Computed values

Crystal, Case, Functional, Remark, q_Bader(attacked P) [e], Bader charge of the leaving oxygen [e]
Si₃₂P₄O₇₄ model of phosphosilicate glass with one phosphorus atom per eight silicon atoms, "reaction P-O + HBr → P-Br + H-O of one molecule with one P-O bond, at one 1.55 Å bond picked as typical, with the attacked P bonded to 4 O, and the leaving O to 1 P and 1 Si at an angle of 152° to the bond, before the molecule comes", r2SCAN+rVV10, the glass is a bond-switching model, 3.78, -1.61